When a (110) film of Au2AgZn (about 10 Å thick, with In for the outermost Ag) is calculated with BEEF-vdW, the work function φ is 4.71 eV.
We ran DFT-PBEsol on a neutral Sb antisite on the As site (site 3 of 3) in rhombohedral Al6As5Sb (R3) (48-atom cell, from the pure elements) and found that its formation energy is 0.86 eV.
When Hf5Ti3Zn2 (Amm2) is calculated with BEEF-vdW (remark: doubtful: it includes the strain energy of another functional's geometry), the formation energy referenced to the I4/mmm phases of Ti4Zn and Hf4Zn is 29.28 meV per atom.
We ran DFT (LDA) on the (101) surface of Hf5PtZn4 (P4/mmm) (6.5 Å film) and found that its near-Fermi-level density of states (DOS, window half-width ≈ 0.2 eV) is 1.013 states/eV per atom.
When a Sb atom occupying a Bi lattice site in rhombohedral NaBiZr2O6 (R3) (1 in 4) is calculated with DFT (LDA) (remark: doubtful: it includes the strain energy of another functional's geometry), the energy of substitution is 0.21 eV.
When a Co atom occupying a Cu lattice site in monoclinic PtCuTe4 (P2/m) (1 in 8) is calculated with r²SCAN+rVV10, the energy of substitution is -0.45 eV.
When the neutral Rb vacancy in monoclinic Rb2Ag2ZrSe2Te2 (C2) (36-atom cell, from the pure elements) is calculated with rVV10 (remark: doubtful: it includes the strain energy of another functional's geometry), the formation energy is 2.91 eV.
We ran DFT-r2SCAN on ThFe2Si2 (I4/mmm) and found that its near-Fermi-level density of states (DOS, window half-width ≈ 0.4 eV) is 0.617 states/eV per atom.
When tetragonal PtAl2In2Ga (P-4m2) is calculated with DFT-r2SCAN, the bulk modulus K is 83 GPa.
When a Pd atom occupying a Pt lattice site (4-fold site) in orthorhombic Ca2Pt3AlSi4 (C222) (1 in 9) is calculated with rev-vdW-DF2 (remark: doubtful: it includes the strain energy of another functional's geometry), the energy of substitution is 0.34 eV.
When a (110) surface slab of YScAuAg (about 10 Å thick, with Mg for the outermost Ag) is calculated with DFT-HSE06, the theoretical Eg is 0.00 eV.
When a Pt atom occupying a Hf lattice site (site 2 of 3) in monoclinic Hf3ZrS7Se (Pm) (1 in 6) is calculated with HSE06+D3(BJ), the theoretical widest band gap in the vicinity of the Fermi level is 1.405 eV and the theoretical energy separation between the highest filled and lowest empty states is 1.405 eV.
We ran HSEsol on Na substituting for In (6-fold site) in In3Se4 (R-3m) (1 in 12) and found that its near-Fermi-level density of states (DOS, window half-width ≈ 0.4 eV) is 0.089 states/eV per atom.
When Cs2MoOBr5 (I4mm) is calculated with HISS, the theoretical Eg is 3.26 eV.
When Al substituting for Sn (next to 2 S and 4 Se) in ZrSn3S4Se4 (Cm) (1 in 6) is calculated with r²SCAN+rVV10 (remark: doubtful: it includes the strain energy of another functional's geometry), the energy of substitution is -0.61 eV.
We ran DFT-HSE06 on a Cd atom occupying a Zn lattice site in monoclinic Zn2Sn2As3Sb (C2) (1 in 8) (remark: doubtful: it includes the strain energy of another functional's geometry) and found that its energy of substitution is 0.32 eV.
We ran DFT-PBEsol on a (101) surface slab of YAuBi2 (about 8 Å thick ({112} on the underlying tetragonal axes), with Sb for the outermost Bi) and found that its work function φ is 4.26 eV.
We ran GAM on a free-standing 2D crystal of monoclinic TiCo2Se3 (P21/m) (1 layer) (remark: doubtful) and found that its near-Fermi-level density of states (DOS, window half-width ≈ 0.2 eV) is 0.722 states/eV per atom.
When an I atom occupying a Se lattice site in 2H-TaSe2 (P63/mmc) (1 in 16) is calculated with r²SCAN+D3(BJ) (remark: doubtful: the cells may differ in a second way, such as a distortion that only some of them made, so their differences needn't come from the stated change), the energy of substitution is -0.05 eV.
When Sc4InBiN2 (Amm2) is calculated with DFT-HSE06, the near-Fermi-level density of states (DOS, window half-width ≈ 0.4 eV) is 0.395 states/eV per atom.
When a Sb atom occupying a Se lattice site (next to 2 Bi, 1 La and 3 Li) in monoclinic Li2LaBiSe4 (P2/m) (1 in 16) is calculated with DFT-HSE06, the energy of substitution is 2.29 eV.
When a neutral S-on-Se antisite (site 5 of 5) in Hf5S3Se5Te2 (P3m1) (45-atom cell) is calculated with r²SCAN+D3(BJ), the mean outward NN displacement Δr around the defect is -0.034 Å and the largest host-atom relaxation distance is 0.034 Å.
When the monoclinic Li2Ba2ZrS5 (010) surface (C2/m) (6.0 Å film) is calculated with HISS+SOC, the CBM depth below vacuum is 3.59 eV.
We ran DFT-HSE06 on the neutral C vacancy (next to 3 Mo and 1 W) in trigonal W2MoSiC4 (P3m1) (32-atom cell) and found that its near-Fermi-level density of states (DOS, window half-width ≈ 0.4 eV) is 0.386 states/eV per atom.